DFT results

[PBEsol+DMFT] Ti3NbRu3Co (space group Amm2): maximum long-time d-shell magnetic moment in the paramagnetic phase = 0.798 μB, largest instantaneous d-shell moment m_inst = 1.728 μB
[PBEsol+DMFT] VP2S6 (space group R3, #146): maximum long-time d-shell magnetic moment in the paramagnetic phase = 1.172 μB, largest instantaneous d-shell moment m_inst = 1.924 μB, quasi-particle mass in units of the bare band mass = 2.154
[PBEsol+DMFT] TaTiMn4Al2 (space group P4/mmm, #123): maximum long-time d-shell magnetic moment in the paramagnetic phase = 1.114 μB, largest instantaneous d-shell moment m_inst = 2.189 μB, quasi-particle mass in units of the bare band mass = 2.313
[PBEsol+DMFT] SrLaCoH6 (space group F-43m, #216): maximum long-time d-shell magnetic moment in the paramagnetic phase = 0.577 μB, largest instantaneous d-shell moment m_inst = 1.369 μB